Calculated properties

r2SCAN with spin-orbit coupling run on Sn5Ge (Ccce) finished: r2SCAN spin splitting at the valence band maximum = 0.000 meV, VBM k-linear spin-splitting strength (r2SCAN+SOC) = 0.00 eV Å, r2SCAN Rashba fraction of the VBM spin texture = 0.00 %, conduction-band-edge spin splitting calculated with r²SCAN = 0.000 meV, linear spin-splitting coefficient at the conduction band minimum (r2SCAN) = 0.00 eV Å
r2SCAN with spin-orbit coupling run on Rb2ZnAlAs2Br (I-4m2) finished: r2SCAN spin splitting at the valence band maximum = 0.000 meV, VBM k-linear spin-splitting strength (r2SCAN+SOC) = 0.00 eV Å, r2SCAN Rashba fraction of the VBM spin texture = 0.00 %, conduction-band-edge spin splitting calculated with r²SCAN = 0.000 meV, linear spin-splitting coefficient at the conduction band minimum (r2SCAN) = 0.03 eV Å
r2SCAN with spin-orbit coupling run on Ge3As2Te6 (Cm) finished: r2SCAN spin splitting at the valence band maximum = 71 meV, conduction-band-edge spin splitting calculated with r²SCAN = 96 meV, linear spin-splitting coefficient at the conduction band minimum (r2SCAN) = 1.89 eV Å, Rashba character of the spin texture around the conduction band minimum in r²SCAN = 50 %, uniaxial spin fraction at the CB edge (r2SCAN) = 100 %
r2SCAN with spin-orbit coupling run on NaMgScTeSe2 (R3m) finished: r2SCAN spin splitting at the valence band maximum = 0.000 meV, VBM k-linear spin-splitting strength (r2SCAN+SOC) = 0.00 eV Å, r2SCAN Rashba fraction of the VBM spin texture = 0.00 %, conduction-band-edge spin splitting calculated with r²SCAN = 0.000 meV, linear spin-splitting coefficient at the conduction band minimum (r2SCAN) = 0.07 eV Å
r2SCAN with spin-orbit coupling run on Bi2Sb2C3H6Te5Cl2 (P1) finished: r2SCAN spin splitting at the valence band maximum = 9 meV, conduction-band-edge spin splitting calculated with r²SCAN = 20 meV, linear spin-splitting coefficient at the conduction band minimum (r2SCAN) = 0.66 eV Å, Rashba character of the spin texture around the conduction band minimum in r²SCAN = 100 %, uniaxial spin fraction at the CB edge (r2SCAN) = 51 %
r2SCAN with spin-orbit coupling run on KCdWTe2Cl3 (P3) finished: r2SCAN spin splitting at the valence band maximum = 491 meV, conduction-band-edge spin splitting calculated with r²SCAN = 59 meV, valence-band-edge valley splitting calculated with r²SCAN = 491 meV